- rhombohedral Ga1 Rh4 Sn2 Y1 (#166): DFT (r2SCAN) states at the Fermi level per eV per atom of its element (Y 4d) 0.41, states at the Fermi level per eV per atom of its element (Rh 4d) 0.60, states at the Fermi level per eV per atom of its element (Ga 4s) 0.048, states at the Fermi level per eV per atom of its element (Ga 4p) 0.090, states at the Fermi level per eV per atom of its element (Sn 5s) 0.030, states at the Fermi level per eV per atom of its element (Sn 5p) 0.34